Simulation summary

1. a free-standing (001) film of 7 cation layers cut from polar orthorhombic (Pca21) ZrO2, polar axis c, bare, faces named by its polarization as cut: r²SCAN+rVV10 (remark: not checked against measurements; the film left that phase as it relaxed, and what it became depends on the search; the k-mesh can miss a band edge) ionisation energy of the positively polarised face 7.40 eV, IP on the negative side of the polarization 7.35 eV, electron affinity (EA) on the face with positive polarisation charge 3.41 eV, electron affinity (negative polarization face) 3.37 eV, theoretical band gap E_g (counting any surface states) 4.0 eV
2. the reaction CH2OH* → CH2* + OH* on Pt(111): harmonic transition-state theory on r²SCAN+rVV10//rev-vdW-DF2 (remark: the same calculation in rev-vdW-DF2 missed its lab check on barriers) lg(k_fwd/s⁻¹) at 200 °C 0.1, lg(k_fwd/s⁻¹) at 300 °C 2.4, lg(k_fwd/s⁻¹) at 400 °C 4.1, base-10 logarithm of the per-site reverse rate constant in s⁻¹ at 300 °C and unit coverages 6.4
3. gas-phase dissociative ionization e⁻ + c-C4H2F4 → C4HF4 (SMILES FC1(F)[C]=CC1(F)F) + H⁺ + 2 e⁻, parent molecule: 3,3,4,4-tetrafluorocyclobutene: CCSD(T)//ωB97X-D3(BJ) 0 K thermochemical threshold energy 18.59 eV
4. bare Si0.75Ge0.25(001)-2×1 surface, epitaxially strained to silicon (−1.0%), reaction Al (adatom) + Si (top layer) → Al (top layer) + Si (adatom) (an adatom's exchange into the top layer), 2.36 nm² supercell: rev-vdW-DF2//r²SCAN+rVV10 (remark: not checked against measurements; one random arrangement of the alloy) reaction energy (negative = exothermic) 0.30 eV
5. the gas-phase reaction [Ga(vinyl)3]2 → 2 Ga(vinyl)3: a collision-limit estimate on r²SCAN-D4//PBE0-D3(BJ) (remark: not checked against measurements; the dimer is a loose pair) upper-bound log10 k(p→∞) at 200 °C, with k in s⁻¹ 11.8, upper-bound log10 k(p→∞) at 300 °C, with k in s⁻¹ 13.0
6. CoSi2 in Fm-3m, unsupported (111) film with a thickness of 4.91 nm, made, atomic layers: 48, termination: Si on Co (both surfaces), as-cut outer layer spacing: 0.77 Å: PBEsol on rescaled r²SCAN geometries N(E_F) 0.395 states/(eV atom)
7. step HCOOH* + F* → HCOO* + HF* on Mo(110) with a preadsorbed F coverage of 10.7 nm⁻², supercell area of 1.12 nm²: rev-vdW-DF2 (remark: not checked against measurements; the layer rearranges into a higher form than its reference, and a lower one may exist; an adsorbed state may be short-lived; the layer has a lower arrangement that the search missed) Δ_rE for separately adsorbed species 0.13 eV
8. electron-attachment-induced cleavage of vapor-phase AlOI into neutral AlO and the atomic iodine anion: CCSD(T)//ωB97X-D3(BJ) (remark: not checked against measurements) 0 K thermochemical threshold energy 0.02 eV
9. gaseous N,N'-dimethyl-2,4-pentanediimine (enamine) (Hnacnac), N atom (bonded to H and 2 C; donating an H bond to N), isolated molecule: HSE06 ΔSCF on r²SCAN+rVV10 geometries N 1s XPS binding energy on the vacuum scale with single-line experimental calibration 404.39 eV, N 1s CLS relative to N coordinated to 3 H in an isolated NH3 molecule -1.13 eV
10. AgCuO2 in C2/m, r²SCAN geometry, b < c < a setting: PBEsol + Boltzmann transport with a constant mean free path (remark: the same calculation in r2SCAN missed its lab check; it has a gap, or nearly one, in some functional, so may be no metal; the lattice has imaginary phonons at 295 K in one or more functionals; so anisotropic that a polycrystal's value can lie far from the mean) ordinary ⟨R_H⟩ (295 K, B → 0, orientation average) -4.89 ×10⁻¹⁰ m³/C
11. α-Al2O3 in R-3c, Cu atom occupying an Al lattice site (Cu_Al), charge +1, spin 1/2, about C1 symmetry, nucleus: Cu with 6 O at 1.86 to 1.99 Å, part of the defect and with the most spin: DD-PBE0 on HSE06 geometries (remark: not checked against measurements) nuclear quadrupole coupling constant e²qQ/h of ⁶³Cu -54.0 MHz
12. amorphous InGaZnO4 generated with a cooling rate of 270 K/ps, O atom (bonded to 1 In, 2 Ga and 1 Zn at 1.88 to 2.28 Å), defect-free quenched configuration #4: HSE06 on r²SCAN geometries (remark: such values missed their lab check; a learned potential made the glass) C_Q(¹⁷O) 5.03 MHz
13. Ir(111) surface with a 1/4 ML (2×2) oxygen overlayer in fcc hollow sites, C atom (in C2H5; bonded to 3 H and C) of reacted ZnEt2 (split into C2H5Zn (on Ir) and C2H5 (on Ir)), at a coverage of 0.98/nm²: PBEsol ΔSCF on r²SCAN+rVV10 geometries (remark: not checked against measurements; other products may be lower) C 1s BE shift referenced to C with 3 H and one C as bonded neighbours in diethyl zinc vapour, after addition of the adsorbate-free substrate's work function -1.30 eV
14. an isolated pair of neutral H and Pt atoms, lowest electronic state found, positive if the Pt end is positive: scalar-relativistic r²SCAN dipole at 1.3 Å internuclear separation 1.02 D
15. amorphous Si3N4 with 4.3 NH2 and 4.3 NH per nm², reaction N-H* + HfCp2Me2 → N-Hf(C5H5)2Me* + CH4 (HfCp2Me2 = bis(cyclopentadienyl)dimethylhafnium) at a full inhibitor layer of butanal (bound by butanal → C4H8O*; 0.9 per nm²), 1.16 nm² cell, gas at 10 Pa: transition-state theory on ωB97M-V//r²SCAN+rVV10 (remark: not checked against measurements; its edge-sharing tetrahedra may be unusually reactive; one patch of a glass that a learned potential made; the slab has a lower form; with estimated vibrations) log10(r_net / s⁻¹) per site at 150 °C, competing reactions neglected -3.7, log10(r_net / s⁻¹) per site at 250 °C, competing reactions neglected -3.6, log10(r_net / s⁻¹) per site at 350 °C, competing reactions neglected -3.5
16. YCu2Si2 in I4/mmm, (100) single crystal, transport along [010], fully diffuse surface scattering (p = 0): r²SCAN + a Boltzmann size-effect model (remark: not checked against measurements; its bulk resistivity comes from a calculation that missed its lab check) square-wire resistivity at 295 K and 5 nm linewidth 48.9 uOhm cm, square-wire resistivity at 295 K and 10 nm linewidth 29.1 uOhm cm, square-wire resistivity at 295 K and 20 nm linewidth 19.1 uOhm cm
17. gaseous SnCl3(NHtBu)⁺, doublet, cation of: (tert-butylamido)trichlorotin: ωB97X-D3(BJ) (remark: the ion is at best metastable) centre-to-ligand Sn–Cl distance 2.253 Å, R_Sn–N 2.130 Å, smallest angle between two Sn–Cl bonds at the same Sn atom 114 deg, θ_max(Cl–Sn–Cl) 115 deg, θ_min(Cl–Sn–N) 99 deg, maximum bond angle θ(Cl-Sn-N) 106 deg
18. gaseous CoCl2⁺, quintet, cation of: cobalt dichloride: ωB97X-D3(BJ) harmonic wave number ν̃ of vibration 1 of 4 in order of increasing energy 24 cm-1, harmonic wave number ν̃ of vibration 2 of 4 in order of increasing energy 28 cm-1, harmonic wave number ν̃ of vibration 3 of 4 in order of increasing energy 419 cm-1, harmonic wave number ν̃ of vibration 4 of 4 in order of increasing energy 598 cm-1
19. LiSnS2 in R-3m, after r2SCAN structural relaxation: LAK (remark: the lattice has imaginary phonons at 295 K in one or more functionals) G/A (ballistic) across (0001) 0.336 ×10¹⁵ S/m², G/A (ballistic) across (10-10) 0.376 ×10¹⁵ S/m², G/A (ballistic) across (11-20) 0.374 ×10¹⁵ S/m², G/A (ballistic) across (10-11) 0.370 ×10¹⁵ S/m²
20. amorphous In-Ga-Zn-O (In:Ga:Zn = 2:1:2), In atom (bonded to 5 O at 2.03 to 2.23 Å), defect-free quenched configuration #4: r²SCAN with semicore states (remark: such values missed their lab check, which had only other elements; a learned potential made the glass) ¹¹⁵In nuclear quadrupole coupling constant (C_Q) -176 MHz
21. La-for-W substitution in amorphous WN, sample mean, one value per site: r2SCAN meta-GGA (remark: a learned potential made the glass) net Bader charge of La 1.64 e, Bader volume of La 16.8 Å3, on-site magnetic moment of La 0.0 μB, nearest-neighbor distance of La 2.32 Å
22. Li2Ca in Fd-3m, r2SCAN structure: LAK + Boltzmann transport with a constant mean free path (remark: not checked against measurements) transverse Lorentz-force magnetoresistance Δρ/ρ (mean over three axes, B × MFP = 100 T nm) 4.0 %, transverse Lorentz-force magnetoresistance Δρ/ρ (mean over three axes, B × MFP = 1000 T nm) 71 %, orbital contribution to the longitudinal magnetoresistance at Bλ = 100 T nm, averaged over x, y and z 2.4 %, orbital contribution to the longitudinal magnetoresistance at Bλ = 1000 T nm, averaged over x, y and z 36 %
23. amorphous Ga-Zn oxide (Ga:Zn = 1:2), Ga atom (bonded to 4 O; 3.53 Å from the defect) at interstitial H (charge -1; as H on metal; nearest metals Ga at 1.5 Å, Zn at 2.2 Å, Zn at 2.3 Å, Zn at 2.9 Å and Zn at 3.4 Å): LAK on r²SCAN geometries (remark: such values missed their lab check; a learned potential made the glass; usually not the lowest form at this charge) C_Q(⁷¹Ga) -13.1 MHz
24. first transition state in the aqueous cleavage of the Si-N bond of Si(NH2)2(OH)-NH2 (a cluster model of silicon nitride) by HF with H3O⁺, 3 further explicit waters, etchant at 1 mol/L, its parts already together, associative path; at this point: Si-F forms: ωB97M-V/SMD//B3LYP-D4 WBI(Si–N_leaving) 0.57, IAO charge on the central Si atom 1.86 e, IAO partial charge of the leaving nitrogen atom -0.81 e, Wiberg index for the partially formed Si-F bond 0.06
25. amorphous SiO2 surface bearing 4.1 OH groups per nm², reaction O-H* + Ru(PhEt)(Et-chd) → O-Ru(PhEt)(Et-chd·H)* (Ru(PhEt)(Et-chd) = (1-ethyl-1,4-cyclohexadiene)(ethylbenzene)ruthenium) at a full inhibitor layer of (dimethylamino)trimethylsilane (bound by SiMe3(NMe2) + H* → SiC3H9* + C2H7N; 2.8 per nm²), less one molecule per cell,, A = 1.45 nm², P = 10 Pa: transition-state theory on rev-vdW-DF2//r²SCAN+rVV10 (remark: not checked against measurements; an unconfirmed saddle; one patch of a glass that a learned potential made; the product can fall back, so it assumes a further step that takes 1 s; the slab has a lower form; with estimated vibrations) log10(r_net / s⁻¹) per site at 150 °C, competing reactions neglected -18.1, log10(r_net / s⁻¹) per site at 250 °C, competing reactions neglected -17.8, log10(r_net / s⁻¹) per site at 350 °C, competing reactions neglected -17.6
26. Ge in P6_3/mmc, interstitial Cu at the I3 (T2) stacking fault on (0001), charge state +1: HSE06 on r²SCAN geometries (VASP) (remark: not checked against measurements; the reference site may not be converged) segregation energy E_seg for the most favourable site at or adjacent to the fault (negative for binding) 0.044 eV
27. surface reaction CHCHCCH(ads) + O(ads) → CHCCHC(ads) + OH(ads) on Ru(10-15): RPBE//rev-vdW-DF2 (remark: not checked against measurements) Δ_rE for separately adsorbed species 0.13 eV
28. formation of Al(CH3CH(CH2)CH3)2F* and TaF4* from Al(CH3CH(CH2)CH3)2* and TaF5* on the Al termination of Al3Ta(110): harmonic transition-state theory on rev-vdW-DF2 (remark: this method missed its lab check on barriers) log10 of the forward rate coefficient in s⁻¹ per surface site at 200 °C, for unit coverages of the reactants 12.3, log10 of the forward rate coefficient in s⁻¹ per surface site at 300 °C, for unit coverages of the reactants 12.4, log10 of the forward rate coefficient in s⁻¹ per surface site at 400 °C, for unit coverages of the reactants 12.4, base-10 logarithm of the per-site reverse rate constant in s⁻¹ at 300 °C and unit coverages 5.5
29. H2O2 adsorbed on fluorinated β-Ga2O3(010), with 2.9 terminal F and 8.7 bridging F per nm², coverage 0.73 per nm², intact: RPBE-D3//r²SCAN+rVV10 (remark: not checked against measurements; the surface is metastable, as it has a lower form; a bond of the surface opens) E_ads (negative for stable adsorption) -1.08 eV
30. amorphous HfO2 surface bearing 6.7 OH groups per nm², reaction C4H12NOSi* + H* → C4H13NOSi at a full inhibitor layer of bis(dimethylamino)dimethylsilane (bound by SiMe2(NMe2)2 + H* → SiC4H12N* + C2H7N; 1.7 per nm²), surface cell area 1.19 nm²: transition-state theory on optB88-vdW//r²SCAN+rVV10 (remark: r2SCAN+rVV10 missed its lab check on layers' densities and losses; one patch of a glass that a learned potential made) Arrhenius activation energy in the forward direction at 250 °C 0.99 eV, log10 of the forward rate constant in s⁻¹ at 250 °C 1.8, log10(k_rev/s⁻¹) at 250 °C 12.7, Arrhenius desorption energy E_des of the gaseous product, T = 250 °C 1.61 eV, log10 of the first-order rate constant for desorption of the gaseous product in s⁻¹ at 250 °C 4.7
31. Si(111) surface with all other surface sites capped by H, reaction Si2H6(g) → SiH3* + SiH3* (dissociative adsorption) at two neighbouring top atoms (bare Si and bare Si), 1.15 nm² supercell: transition-state theory on RPBE//r²SCAN+rVV10 (remark: r2SCAN+rVV10 missed its lab check on barriers) log10 r (r in s⁻¹ per free site), from the gas phase at 1 Torr and 400 °C -5.0, log10 r (r in s⁻¹ per free site), from the gas phase at 1 Torr and 600 °C -3.2, log10 r (r in s⁻¹ per free site), from the gas phase at 1 Torr and 800 °C -2.0, log10 r (r in s⁻¹ per free site), from the gas phase at 1 Torr and 1000 °C -1.2
32. anatase TiO2 with 1 Sn for Ti in 8 formula units, stress-free, space group P-42m, the ideal anatase cell's axes a ≤ b: r²SCAN+rVV10 (remark: not checked against measurements) lattice parameter along the a axis 3.792 Å, b-axis length 3.792 Å, cell parameter along the c axis 9.702 Å, volume per formula unit 34.88 Å3